{"formula": "InGaZnO4 in the amorphous phase", "case": "O atom (bonded to 1 In, 1 Ga and 2 Zn at 1.83 to 2.61 Å), defect-free, quenched sample 7", "xc": "r2SCAN with semicore states", "remark": "such values missed their lab check; a learned potential made the glass", "nuclear quadrupole coupling constant C_Q of ¹⁷O [MHz]": -3.69}